First-principles data

underdense amorphous InGaZnO₄ of density 4.75 g/cm³, O atom (bonded to 2 Ga and 1 Zn; 3.70 Å from the defect) at interstitial H (charge -1; as a hydroxyl; nearest metals Ga at 2.4 Å, Zn at 2.6 Å, In at 2.6 Å, Ga at 3.0 Å and Ga at 3.1 Å) by HSE06 on r2SCAN geometries (remark: such values missed their lab check; a learned potential made the glass; metals trap two of the electrons, and in HSE06 such forms are almost never as stable as charge +1; includes a lasting rearrangement of the glass) => C_Q(¹⁷O) -5.51 MHz